Simulation summary

| compound | symmetry | case | method | remark | result |
|---|---|---|---|---|---|
| hydroxylated m-HfO<sub>2</sub>(-111) with terminal and bridging OH coverages of 2.3 and 2.3 nm⁻² | - | Br atom (bonded to Hf) of intact adsorbed HfBr4, at a coverage of 0.76/nm² | PBEsol ΔSCF on r²SCAN+rVV10 geometries | not checked against measurements; at best metastable, as a reacted form is lower; a bond of the surface opens | Br 3d5/2 binding energy minus that of Br bonded to Hf in gaseous HfBr<sub>4</sub> -2.57 eV |
| BaAu<sub>2</sub>In<sub>2</sub> | #62 | r2SCAN cell and atomic positions, with c > a > b | PBEsol + Boltzmann transport with a constant mean free path | the same calculation in r2SCAN missed its lab check; so anisotropic that a polycrystal's value can lie far from the mean | apparent carrier density 1/(e·abs(⟨R<sub>H</sub>⟩)) at 295 K 2.06 ×10²² cm⁻³; Hall mobility at 295 K divided by the mean free path in nm 1.53 cm2/V·s |
| amorphous mixed oxide of indium, gallium and zinc in the atomic proportions 1:2:1 | - | O vacancy (charge +1; the missing O was bonded to 1 In, 1 Ga and 1 Zn; nearest metals Ga at 1.9 Å, In at 2.1 Å, Zn at 2.1 Å, Zn at 3.4 Å and Ga at 3.5 Å) | r²SCAN | not checked against measurements; a learned potential made the glass; this form is never the stable one in HSE06 | RMS field spread σ<sub>B</sub> of the whole In, Ga and H EPR hyperfine pattern about its center of gravity 131.0 mT; standard deviation of the complete electron paramagnetic resonance line shape from hyperfine coupling to all indium, gallium and hydrogen nuclei but the single largest contributor 36.5 mT; participation ratio P of the spin distribution (~170-atom cell, whole cell = 1) 0.056 |
| B-Ta<sub>2</sub>O<sub>5</sub> | - | interstitial tungsten (W<sub>i</sub>), atoms exchanged with reservoirs of the pure elements | rev-vdW-DF2 with HSE06 band edges | a lower state may be missing; an unsure finite-size correction; not checked against measurements | formation energy with the Fermi level at midgap -1.66 eV; lowest-formation-energy charge state at midgap 6 e |
| the reaction Co(C2H5)Cl* → Co(C2H4)Cl* + H* on Co(0001) | - | - | RPBE//rev-vdW-DF2 | this method puts whole depositions too far uphill | ΔE<sub>r</sub> (each adsorbed species calculated separately) -0.07 eV |
| the reaction CH3NCH* → CH3N* + CH* on Si-terminated C54-TiSi2(111) | - | - | harmonic transition-state theory on optB88-vdW//rev-vdW-DF2 | the same calculation in rev-vdW-DF2 missed its lab check on barriers; the surface itself rearranges | log₁₀ of the forward rate constant k<sub>f</sub> (s⁻¹) at 200 °C 4.6; log₁₀ of the forward rate constant k<sub>f</sub> (s⁻¹) at 300 °C 6.3; log₁₀ of the forward rate constant k<sub>f</sub> (s⁻¹) at 400 °C 7.4; log10 of the reverse rate constant in s⁻¹ at 300 °C, per site at unit coverages 1.9 |
| Rh | #225 | stretched along [111], otherwise unconstrained | r²SCAN | run without spin, though a magnetic state lies lower at the highest stress | lowest vibrational frequency of a small supercell strained 5% in tension (rigid translations removed, imaginary shown as negative) 2.75 THz; lowest vibrational frequency of a small supercell strained 7.5% in tension (rigid translations removed, imaginary shown as negative) 1.54 THz |
| amorphous GaZnO_x (Ga/Zn = 1/5) | - | Zn atom (bonded to 4 O; 3.99 Å from the defect) at an O vacancy holding two H (charge 0; as two H on metals; the missing O was bonded to 2 Ga and 1 Zn; nearest metals Ga at 1.7 Å, Zn at 1.9 Å, Ga at 2.9 Å, Zn at 3.4 Å and Zn at 3.6 Å) | r²SCAN | such values missed their lab check; a learned potential made the glass; includes a lasting rearrangement of the glass | ⁶⁷Zn quadrupole coupling C_Q (eQV_zz/h) 26.5 MHz; asymmetry parameter of the nuclear quadrupole interaction 0.47 |
| adsorbed SiF<sub>4</sub> on tetragonal MoSi<sub>2</sub>(112) (Si termination, Si precoverage 7.3 nm⁻²) | - | surface cell area 1.24 nm² | r²SCAN+rVV10//rev-vdW-DF2 | the same calculation in rev-vdW-DF2 missed its lab check on clean surfaces; the search may have missed a lower arrangement of the layer | chemisorption or physisorption energy (negative if bound) -0.31 eV; ΔE<sub>ads</sub> relative to the clean surface (positive = weaker adsorption) -0.05 eV |
| [CrO(O<sub>2</sub>)<sub>2</sub>(H<sub>2</sub>O)](aq) | - | roughly pentagonal pyramidal, singlet, ligand bound by 4 O; ligand, in any protonation state: peroxide | B3LYP-D4/C-PCM with 12 explicit outer waters | - | average Cr–O(ligand) bond length 1.819 Å; average Cr=O bond length 1.540 Å; mean chromium–oxygen distance for inner-sphere water ligands 1.984 Å; count of donated hydrogen bonds to outer-sphere water 2; number of H-bonds accepted by the solute from the outer waters 1 |
| SiBr⁻ + F dissociation channel of isolated SiFBr⁻ | - | - | ωB97M-V//ωB97X-D3(BJ) | not checked against measurements | dissociation energy at 0 K 5.93 eV |
| bare ruthenium(0001) | - | tetrakis(dimethylamido)hafnium adsorbed on a full inhibitor layer of acetylacetone (enol) (bound by Hacac → C5H7O2* + ½ H2; 2.5 per nm²), less one molecule per cell,, 1.57 nm² supercell | transition-state theory on optB88-vdW//r²SCAN+rVV10 | not checked against measurements; with estimated vibrations | activation energy for molecular desorption from the Arrhenius equation at 250 °C 0.99 eV; log10 of the rate constant for non-dissociative desorption in s⁻¹ at 150 °C 7.3; log10 of the rate constant for non-dissociative desorption in s⁻¹ at 250 °C 9.6; log10 of the rate constant for non-dissociative desorption in s⁻¹ at 350 °C 11.1 |
| C | Fd-3m | Au on C's site, charge -1, 2 unpaired electrons, no free-carrier scattering, 1e20 defects/cm³ | HSE06 (partly with r²SCAN force constants) + T-matrix and Boltzmann transport | the same calculation in r2SCAN missed its lab check on dopants that give free carriers; leaves out scattering by the defect's spin or reorientation; rough, as its spin state depends on the k-points | mode-averaged phonon-defect scattering rate at 4 THz with only the interatomic force constants (IFCs) perturbed 11 ns⁻¹; mode-averaged phonon-defect scattering rate at 6 THz with only the interatomic force constants (IFCs) perturbed 170 ns⁻¹; mode-averaged phonon-defect scattering rate at 8 THz with only the interatomic force constants (IFCs) perturbed 670 ns⁻¹; mode-averaged phonon-defect scattering rate at 12 THz with only the interatomic force constants (IFCs) perturbed 130 ns⁻¹; mode-averaged phonon-defect scattering rate at 16 THz with only the interatomic force constants (IFCs) perturbed 180 ns⁻¹; mode-averaged phonon-defect scattering rate at 24 THz with only the interatomic force constants (IFCs) perturbed 120 ns⁻¹ |
| InP | #216 | H interstitial at the P-core 90° Shockley partial dislocation, Burgers vector 1/6⟨112⟩, line along ⟨110⟩, glide plane (111), core structure: glide set, with the double-period reconstruction, one defect per 16.7 Å of line | HSE06 on r²SCAN geometries | the same calculation in r2SCAN missed its lab check in Si; includes the potential of a charged line, which depends on the cell | defect–dislocation binding energy at midgap E<sub>F</sub>, q = -1 at the core and q = +1 in the bulk, positive for attraction 0.54 eV; E<sub>b</sub> to the dislocation (q = +1, E<sub>b</sub> > 0 attractive) 0.31 eV; E<sub>b</sub> to the dislocation (q = -1, E<sub>b</sub> > 0 attractive) 1.84 eV |
| CaF2-type CoSi<sub>2</sub> | - | chromium atom occupying a cobalt lattice site (CrCo) | RPBE | not checked against measurements | relaxation volume ΔV<sub>rel</sub> 6.1 Å3; on-site magnetic moment of the solute 1.1 Bohr magnetons; change in total magnetic moment due to the defect 1.3 Bohr magnetons; (dE_f/dε_∥)_min over orientations, (001) biaxial strain, tension positive -134 meV/%; largest (most positive or least negative) strain derivative of the formation energy among defect orientations, (001) biaxial tension -6 meV/%; dE_f/dε for uniaxial stress ∥ [100] (ε > 0 in tension, min. over orientations) -41 meV/% |
| clean (110) surface of molybdenum | - | surface Mo atom (bonded to 10 Mo, and to 2 C and N of the adsorbate; level with the adsorbate-free surface's top heavy atom) beside the adsorbed product of the step aniline → NHPh* + H* (aniline dissociates at a bond to H), at a coverage of 0.89/nm² | PBEsol ΔSCF on r²SCAN+rVV10 geometries | its lab check passed, but had no case like this; the product may have lower forms | E<sub>B</sub>(Mo 3d5/2) (E<sub>F</sub> = 0, calibrated to one experimental line) 227.78 eV; ΔBE(Mo 3d5/2) vs. the substrate peak -0.12 eV |
| zinc-blende AlAs | F-43m | Se on As's site, charge +1, no free-carrier scattering, 1e20 defects/cm³ | PBEsol (partly with r²SCAN force constants) + T-matrix and Boltzmann transport | the same calculation in r2SCAN missed its lab check on dopants that give free carriers; the change in the bonds probably reaches beyond the atoms calculated | average defect scattering rate of 0.5 THz phonons from mass contrast alone 5.8e-05 ns⁻¹; average defect scattering rate of 1 THz phonons from mass contrast alone 0.0011 ns⁻¹; average defect scattering rate of 1.5 THz phonons from mass contrast alone 0.0077 ns⁻¹; average defect scattering rate of 2 THz phonons from mass contrast alone 0.050 ns⁻¹; average defect scattering rate of 3 THz phonons from mass contrast alone 0.27 ns⁻¹; average defect scattering rate of 4 THz phonons from mass contrast alone 0.27 ns⁻¹ |
| Al(N(CH3)2) adsorbed on Al-terminated Al3Ta(110) | - | - | rev-vdW-DF2 | - | minimum Al(ads)-Al(surf) bond distance 2.49 Å; minimum adsorbate–surface Al–Ta distance 2.62 Å; minimum adsorbate–surface N–Al distance 2.11 Å; d(Al–N) in the adsorbate 1.96 Å; d(C–N) in the adsorbate 1.48 Å |
| CHClBr⁻ formation by electron attachment to gas-phase CHClBr<sub>2</sub> with loss of a neutral bromine atom | - | - | r²SCAN-D4//ωB97X-D3(BJ) | not checked against measurements | 0 K thermochemical threshold energy 1.00 eV |
| a-Al<sub>2</sub>O<sub>3</sub> with a surface OH coverage of 7.2 per nm² | - | butylsilane adsorbed, 1.11 nm² slab cell, gas phase at 10 Pa | transition-state theory on HSE06-D3(BJ)//r²SCAN+rVV10 | not checked against measurements; includes a surface proton's move; one patch of a glass that a learned potential made; the slab has a lower form | log10 of the equilibrium fractional coverage by the intact molecule at 250 °C, ignoring reactions -5.7 |
| the gas-phase reaction [Zn(OSiMe3)2]2 → 2 Zn(OSiMe3)2 | - | - | ωB97M-V//PBE0-D3(BJ) | not checked against measurements | dissociation enthalpy (T = 298 K) 166.2 kJ mol⁻¹; Gibbs free energy of reaction at 298 K and 1 bar 97 kJ mol⁻¹; Gibbs free energy of reaction at 500 K and 1 bar 46 kJ mol⁻¹; Gibbs free energy of reaction at 700 K and 1 bar -4 kJ mol⁻¹ |
| TaCl<sub>3</sub>/ε-TaN(10-11) (N-terminated surface) | - | - | r²SCAN+rVV10//rev-vdW-DF2 | the same calculation in rev-vdW-DF2 missed its lab check | chemisorption or physisorption energy (negative if bound) -5.88 eV; reaction energy of formation from solid tantalum, gaseous HCl and gaseous H<sub>2</sub> -6.01 eV |
| B2 RuAl | #221 | rhenium atom occupying an aluminum lattice site (ReAl) | PBEsol | not checked against measurements | relaxation volume ΔV<sub>rel</sub> 2.1 Å3; strain derivative of the formation energy under tensile biaxial strain in the (001) plane -31 meV/%; ∂E<sub>form</sub>/∂ε for [100] uniaxial loading with free lateral relaxation, tensile strain positive -10 meV/% |
| gas-phase reaction GeF → Ge + F | - | - | ωB97M(2)//PBE0-D3(BJ) | - | bond dissociation enthalpy at 298 K 506.5 kJ mol⁻¹ |